Simulation summary

* bilayer of H-WSTe (Te-W-S from the bottom) on H-WSTe (S-W-Te from the bottom) sliding from AbA BcB to AbA CaC stacking, site letters run upward through the stack, cations lowercase and anions uppercase: r2SCAN+rVV10 (remark: not checked against measurements) E_barrier/A for interlayer sliding 1.268 meV/Å², maximum interlayer shear stress 330 MPa, monolayer C11^2D 125.8 N/m, monolayer C12^2D 21.8 N/m